{"compound": "LaLu3S6", "space_group": "#11", "method": "r²SCAN", "κL along the highest-κ direction at 300 K (r2SCAN, BTE) [W/mK]": 4.34}
{"compound": "corundum-type Mg4Ta2O9", "space_group": "#165", "method": "r²SCAN", "κL along the highest-κ direction at 300 K (r2SCAN, BTE) [W/mK]": 8.50}